First-principles data

[PBE0-D3(BJ)//ωB97X-D3(BJ)] gas-phase dissociative electron attachment e⁻ + Co(NH2)(cod) → Co(cod) + NH2⁻, cod: 1,5-cyclooctadiene (remark: not checked against measurements): 0 K thermochemical threshold energy = 2.67 eV
[CCSD(T)//ωB97X-D3(BJ)] the gas-phase dissociative ionization e⁻ + CuCp(N2) → Cu(N2) + Cp⁺ + 2 e⁻ (remark: not checked against measurements; some of this molecule's thresholds have a large triples correction; a ligand is only loosely held, with no true bond): 0 K thermochemical threshold energy = 12.25 eV
[CCSD(T)//ωB97X-D3(BJ)] gas-phase dissociative ionization e⁻ + Me2NNH2 → NMe2⁺ (rearranged) + NH2 + 2 e⁻, parent molecule: 1,1-dimethylhydrazine: 0 K thermochemical threshold energy = 8.31 eV
[PBE0-D3(BJ)//ωB97X-D3(BJ)] gas-phase dissociative electron attachment e⁻ + PtCp2 → PtCp⁻ + Cp (remark: not checked against measurements): 0 K thermochemical threshold energy = 1.97 eV
[CCSD(T)//ωB97X-D3(BJ)] gas-phase dissociative electron attachment e⁻ + SiI(OMe)3 → SiI(OMe)2 + OCH3⁻ (remark: not checked against measurements): 0 K thermochemical threshold energy = 3.65 eV
[CCSD(T)//ωB97X-D3(BJ)] gas-phase dissociative electron attachment e⁻ + BMe2(CH2Ph) → BMe2⁻ + CH2Ph (remark: not checked against measurements): 0 K thermochemical threshold energy = 3.77 eV
[PBE0-D3(BJ)//ωB97X-D3(BJ)] gas-phase dissociative ionization e⁻ + AsMe2(NEt2) → AsMe2⁺ + NEt2 + 2 e⁻ (remark: not checked against measurements): 0 K thermochemical threshold energy = 10.11 eV
[PBE0-D3(BJ)//ωB97X-D3(BJ)] gas-phase dissociative ionization e⁻ + Co(EtCp)F → Co(EtCp) + F⁺ + 2 e⁻ (remark: not checked against measurements): 0 K thermochemical threshold energy = 22.78 eV
[PBE0-D3(BJ)//ωB97X-D3(BJ)] gas-phase dissociative ionization e⁻ + NbCl4(OiPr) → NbCl3(OiPr)⁺ + Cl + 2 e⁻ (remark: not checked against measurements): 0 K thermochemical threshold energy = 10.02 eV
[B2GP-PLYP-D3(BJ)//ωB97X-D3(BJ)] gas-phase dissociative ionization e⁻ + MnCp(CO)2(PF3) → MnCp(CO)2 + PF3⁺ + 2 e⁻ (remark: not checked against measurements; the double hybrid and the other functionals disagree; a ground state's spin is unsure; spin-contaminated): 0 K thermochemical threshold energy = 14.60 eV
[CCSD(T)//ωB97X-D3(BJ)] e + SnF4(C2H4) → F + SnF3(C2H4)+ + 2e (dissociative ionization, gas phase) (remark: not checked against measurements): 0 K thermochemical threshold energy = 12.75 eV
[ωB97M-V//ωB97X-D3(BJ)] gas-phase dissociative ionization e⁻ + Hf(CF3)(NMe2)3 → Hf(NMe2)3 + CF3⁺ + 2 e⁻ (remark: not checked against measurements): 0 K thermochemical threshold energy = 12.82 eV
[ωB97M-V//ωB97X-D3(BJ)] the gas-phase dissociative ionization e⁻ + Mg(SiMe3)Cl → MgCl⁺ + SiMe3 + 2 e⁻ (remark: not checked against measurements): 0 K thermochemical threshold energy = 10.16 eV
[ωB97M-V//ωB97X-D3(BJ)] gas-phase dissociative electron attachment e⁻ + CoF(iPr-amd) → Co(iPr-amd)⁻ + F, iPr-amd: N,N'-diisopropylacetamidinato (remark: not checked against measurements; a ground state's spin is unsure): 0 K thermochemical threshold energy = 5.22 eV
[B2GP-PLYP-D3(BJ)//ωB97X-D3(BJ)] gas-phase ion-pair formation e⁻ + CoH(iPr-amd) → Co(iPr-amd)⁺ + H⁻ + e⁻, iPr-amd: N,N'-diisopropylacetamidinato (remark: not checked against measurements): 0 K thermochemical threshold energy = 8.36 eV
[r2SCAN-D4//ωB97X-D3(BJ)] gas-phase dissociative ionization e⁻ + NbO(OH)(OiPr)2 → Nb(OH)(OiPr)2⁺ + O + 2 e⁻ (remark: not checked against measurements): 0 K thermochemical threshold energy = 13.46 eV
[CCSD(T)//ωB97X-D3(BJ)] the gas-phase dissociative ionization e⁻ + MgCl(NEt2) → Mg(NEt2) + Cl⁺ + 2 e⁻ (remark: not checked against measurements): 0 K thermochemical threshold energy = 17.83 eV
[ωB97M-V//ωB97X-D3(BJ)] gas-phase dissociative ionization e⁻ + NbF5(SMe2) → NbF4(SMe2)⁺ + F + 2 e⁻ (remark: not checked against measurements): 0 K thermochemical threshold energy = 12.47 eV
[PBE0-D3(BJ)//ωB97X-D3(BJ)] gas-phase dissociative electron attachment e⁻ + SnCpMe3 → SnCpMe2⁻ + CH3 (remark: not checked against measurements): 0 K thermochemical threshold energy = 0.81 eV
[PBE0-D3(BJ)//ωB97X-D3(BJ)] the gas-phase dissociative electron attachment e⁻ + Se(NEt2)(OH) → Se(OH) + NEt2⁻ (remark: not checked against measurements): 0 K thermochemical threshold energy = 1.57 eV
[r2SCAN-D4//ωB97X-D3(BJ)] reaction WF5(NiPr2)(g) + e⁻ → WF4(NiPr2)⁻(g) + F(g) (remark: not checked against measurements): 0 K thermochemical threshold energy = 3.62 eV
[PBE0-D3(BJ)//ωB97X-D3(BJ)] gas-phase dissociative ionization e⁻ + CrCp(NH2) → CrCp⁺ + NH2 + 2 e⁻ (remark: not checked against measurements): 0 K thermochemical threshold energy = 9.92 eV
[r2SCAN-D4//ωB97X-D3(BJ)] gas-phase dissociative ionization e⁻ + Co(CO)(NO)(PMe3) → Co(NO)(PMe3)⁺ + CO + 2 e⁻ (remark: not checked against measurements; a ground state's spin is unsure): 0 K thermochemical threshold energy = 8.11 eV
[B2GP-PLYP-D3(BJ)//ωB97X-D3(BJ)] gas-phase dissociative electron attachment e⁻ + YEt2(NH2) → YEt2 + NH2⁻ (remark: not checked against measurements): 0 K thermochemical threshold energy = 3.64 eV
[ωB97M-V//ωB97X-D3(BJ)] gas-phase dissociative electron attachment e⁻ + YCl2(OSiMe3) → YCl(OSiMe3) + Cl⁻ (remark: not checked against measurements): 0 K thermochemical threshold energy = 1.78 eV
[ωB97M-V//ωB97X-D3(BJ)] gas-phase dissociative electron attachment e⁻ + Cu(nacnac)(CNMe) → Cu(nacnac) + CNMe⁻ (as loosely held pieces), CNMe: methyl isocyanide, nacnac: N,N'-dimethyl-2,4-pentanediiminato (remark: not checked against measurements): 0 K thermochemical threshold energy = 1.59 eV
[CCSD(T)//ωB97X-D3(BJ)] the gas-phase dissociative electron attachment e⁻ + YCl2(OiPr) → YCl2 + OiPr⁻ (remark: not checked against measurements): 0 K thermochemical threshold energy = 3.43 eV
[CCSD(T)//ωB97X-D3(BJ)] the gas-phase dissociative ionization e⁻ + Ge(NHMe)(NEtMe) → Ge(NEtMe)⁺ + NHMe + 2 e⁻ (remark: not checked against measurements): 0 K thermochemical threshold energy = 9.60 eV
[r2SCAN-D4//ωB97X-D3(BJ)] gas-phase dissociative electron attachment e⁻ + LaEt3 → LaEt2 + C2H5⁻ (remark: not checked against measurements): 0 K thermochemical threshold energy = 2.92 eV
[r2SCAN-D4//ωB97X-D3(BJ)] gas-phase ion-pair formation e⁻ + Sb(NMe2)2 → Sb(NMe2)⁻ + NMe2⁺ (rearranged) + e⁻ (remark: not checked against measurements): 0 K thermochemical threshold energy = 6.89 eV
[r2SCAN-D4//ωB97X-D3(BJ)] gas-phase dissociative ionization e⁻ + Cr(C2Me2)(CO)4 → Cr(CO)4⁺ + MeC≡CMe + 2 e⁻, C2Me2: 2-butyne (remark: not checked against measurements; a ground state's spin is unsure): 0 K thermochemical threshold energy = 9.88 eV
[B2GP-PLYP-D3(BJ)//ωB97X-D3(BJ)] gas-phase dissociative ionization e⁻ + ZrCl3(hfac) → ZrCl3⁺ + hfac + 2 e⁻, hfac: hexafluoroacetylacetonato (remark: not checked against measurements): 0 K thermochemical threshold energy = 13.19 eV